Computed values

Ga5NP4 (R3m) / GGA-PBE / a 3.779 Å / c 46.17 Å
B11 ZrAg (No. 129) / r²SCAN / a 3.479 Å / c 6.613 Å / volumetric mass density 8.260 g/cm^3 / average nearest-neighbor distance 2.908 Å / shortest interatomic distance 2.878 Å [experiment: a = 3.47 Å (TiCu type (B11))]
Cs2AuCuO2 (No. 12), point defect Pb_{Cu}, 1 in every 6 substituted / GGA-PBEsol / a 10.99 Å / unit-cell parameter b 5.745 Å / c 5.348 Å / average distance from the dopant site to its 2 nearest neighbors 2.246 Å / relative variation of the volume per atom 1.776 %
ScYN2 (No. 156) / GGA-PBE / a 3.337 Å / c 16.33 Å
Al2Cu (No. 164) / GGA-PBEsol / a 2.848 Å / c 6.167 Å / volumetric mass density 4.505 g/cm^3 / average nearest-neighbor distance 2.549 Å / shortest interatomic distance 2.549 Å [experiment: Al2Cu (I4/mcm): density = 4.35 g/cm³]
HfOTe (No. 156), point defect N_{O}, N doping level: 16.7% / r²SCAN / a 3.526 Å / c 5.850 Å / average distance from the dopant site to its 3 nearest neighbors 2.088 Å / relative variation of the volume per atom 1.676 %
PbCdTe2 (P1) / GGA-PBEsol / a 4.408 Å / unit-cell parameter b 7.604 Å / c 11.61 Å
Li2CdPd (Fm-3m) / GGA-PBEsol / a 6.165 Å / volumetric mass density 6.597 g/cm^3 / average nearest-neighbor distance 2.669 Å / mean interatomic distance between palladium and its 8 nearest neighbouring atoms 2.669 Å
MoS2, point defect Sb_{Mo} in a sheet, 1 in every 12 substituted / GGA-PBE / a 3.246 Å / distance between the outermost atomic planes 3.126 Å / average distance from the dopant site to its 6 nearest neighbors 2.590 Å / relative change in area per atom 3.914 %
B2 FeAl / GGA-PBE / a 2.883 Å / volumetric mass density 5.741 g/cm^3 / average nearest-neighbor distance 2.497 Å / shortest interatomic distance 2.497 Å [experiment: a = 2.917 Å (B2, powder, before milling, long-range order parameter 0.885, XRD full-pattern fitting), density = 5.56 g/cm³]
rock-salt HfC (No. 225), point defect P_{C}, 1 in every 16 substituted / r²SCAN / a 4.675 Å / average distance from the dopant site to its 6 nearest neighbors 2.455 Å / relative variation of the volume per atom 2.654 %
Mo3InSe3 (No. 176) / GGA-PBEsol / a 8.745 Å / c 4.478 Å / volumetric mass density 7.162 g/cm^3 / average nearest-neighbor distance 2.692 Å / shortest interatomic distance 2.589 Å [experiment: a = 8.835, c = 4.492 Å (Tl2Mo6Se6 type, single crystal, X-ray diffraction)]